Calculated properties

With HISS, we obtain for a tantalum dopant on a germanium site in rutile germanium oxide (net spin moment: 0 μB for charge +1, 1 μB for charge 0) (remark: such barriers missed their lab check, and real ones can be far lower) a classical electron capture barrier at charge +1 from the configuration coordinate diagram of 0.00 eV and a Marcus activation energy for electron capture by the defect in charge state +1 of 0.00 eV. With HSE06-D3(BJ)//r²SCAN+rVV10, we obtain for the ligand transfer F* + BCl3 → Cl* + BFCl2, which hands Cl to a top Sc atom (originally bonded to 5 F; already with 1 Cl in place of as many F) on fivefold-coordinated site on ScF3(100) (A = 1.62 nm² per surface cell) (remark: not checked against measurements) an E_ads before reaction (negative = bound) of -1.32 eV and an energy of the separated products relative to the separated reactants, in the most stable surface configuration found of -0.20 eV.